α-cristobalite SiO2(101) with 4.9 F per nm², ligand transfer F* + SOCl2 → Cl* + SOFCl, which hands Cl to a top Si atom (originally bonded to 3 O and 1 F), 1.63 nm² cell | ωB97M-V//r2SCAN+rVV10 (remark: not checked against measurements) | binding energy of the reactant on the surface before reaction (negative if bound): -0.36 eV | E_rxn, isolated reactants to isolated products: 0.34 eV | E(adsorbed products) − E(separated reactants): 0.15 eV | product desorption energy: 0.19 eV
otherwise H-saturated Si(001)(2×1) containing SB steps without rebonding, reaction SiH4(g) → SiH3* + H* (dissociative adsorption) at two neighbouring atoms of a step's edge (bare Si and bare Si), 4.73 nm² cell | rev-vdW-DF2//r2SCAN+rVV10 (remark: not checked against measurements) | pre-reaction adsorption energy, negative when bound: -0.22 eV | energy of the product relative to the separated reactants: -2.28 eV
otherwise hydrogen-covered (000-1) face of 4H-SiC with bilayer steps, reaction Al(CH3)3(g) → Al(CH3)2* + CH3* (dissociative adsorption) at two neighbouring atoms of a step's edge (bare Si and bare Si), 2.62 nm² cell | ωB97M-V//r2SCAN+rVV10 (remark: not checked against measurements; a structure isn't fully relaxed; its electronic state is in doubt) | pre-reaction adsorption energy, negative when bound: -1.93 eV | energy of the product relative to the separated reactants: -3.44 eV
(01-12) surface of InF3, ligand transfer F* + Hhfac → hfac* + HF, which hands hfac to a top In atom (originally bonded to 6 F), 1.17 nm² cell | RPBE//r2SCAN+rVV10 (remark: not checked against measurements) | binding energy of the reactant on the surface before reaction (negative if bound): 0.13 eV | E(adsorbed products) − E(separated reactants): 0.67 eV | E_rxn for the most stable form of the surface found, isolated reactants to isolated products: 0.58 eV
bare amorphous HfO2, reaction SiMe3(NMe2) → SiMe3* + NMe2* (dissociative adsorption), 1.19 nm² cell | rev-vdW-DF2//r2SCAN+rVV10 (remark: not checked against measurements; one patch of a glass that a learned potential made) | reactant Ead (negative for exothermic adsorption): -1.51 eV | energy of reaction from isolated reactants to product: -2.04 eV | reaction energy (from the separated reactants to the product, at the best site found): -2.34 eV
otherwise H-saturated Ge(110), reaction Ga(CH3)3(g) → Ga(CH3)2* + CH3* (dissociative adsorption) at two bonded surface atoms (bare Ge and bare Ge), 1.36 nm² cell | HSE06-D3(BJ)//r2SCAN+rVV10 (remark: not checked against measurements) | pre-reaction adsorption energy, negative when bound: -0.71 eV | energy of the product relative to the separated reactants: -2.28 eV
clean Cu(100), etch step CH3F(g) → CH3 (on 2 Cu) + F (on 2 Cu) (CH3F breaking its C-F bond), 1.01 nm² cell | r2SCAN+rVV10 (remark: not checked against measurements) | binding energy of the reactant on the surface before reaction (negative if bound): -0.31 eV | E(product) − E(separated reactants): -1.14 eV
F-terminated m-ZrO2(-111) (18.0 F nm⁻²), ligand transfer F* + GaCl3 → Cl* + GaFCl2, which hands Cl to a top Zr atom (originally bonded to 5 F and 3 O), 1.33 nm² cell | rev-vdW-DF2//r2SCAN+rVV10 (remark: not checked against measurements; the starting site has a lower form; the surface is metastable, as it has a lower form) | binding energy of the reactant on the surface before reaction (negative if bound): -0.69 eV
GaN(0001), with three F for every four top Ga atoms, etch step *GaF + HF(g) → *GaF-F + H (on 1 N) (HF splitting its H-F bond), at a site where one N atom starts bonded to Ga at 1.95, Ga at 1.95, Ga at 1.95, Ga at 1.97 Å, 1.05 nm² cell | HSE06-D3(BJ)//r2SCAN+rVV10 (remark: not checked against measurements; the polar slab has an unscreened field) | binding energy of the reactant on the surface before reaction (negative if bound): -1.03 eV | E(product) − E(separated reactants): -0.34 eV
β-phase Si3N4 (0001) surface functionalized with chlorine at 6.0 atoms/nm² and NH at 6.0 groups/nm², etch step (*N)2(*NH)SiCl + HCl(g) → (*N)2SiCl2···*NH2 (HCl adding across the Si-N back bond (to *NH)), 1.50 nm² cell | HSE06-D3(BJ)//r2SCAN+rVV10 with a ωB97M-V cluster correction (remark: not checked against measurements) | initial-state adsorption energy Ead (negative for binding): -0.16 eV | E(product) − E(separated reactants): 1.80 eV
H-terminated Si(001)-(2×1) apart from the reaction site, with one subsurface Ga atom directly below the reaction site, reaction B2H6(g) → BH3* + BH3(g) (dissociative adsorption) at the two atoms of one dimer (bare Si and bare Si), 2.36 nm² cell | RPBE//r2SCAN+rVV10 (remark: not checked against measurements) | pre-reaction adsorption energy, negative when bound: 0.20 eV | energy of reaction between isolated reactants and isolated products: 1.29 eV | E_rxn at the most stable site found (separated products vs. separated reactants): 0.59 eV
clean (10-10) face of GaN in which one indium atom occupies the nearest like surface site sharing no bond with the reaction site, reaction NH3(g) → NH2* + H* (dissociative adsorption; NH2 goes to the Ga atom and H to the N atom) at two bonded surface atoms (bare Ga and bare N), 1.32 nm² cell | r2SCAN+rVV10 (remark: not checked against measurements; the adsorbed state is at another site) | pre-reaction adsorption energy, negative when bound: -1.69 eV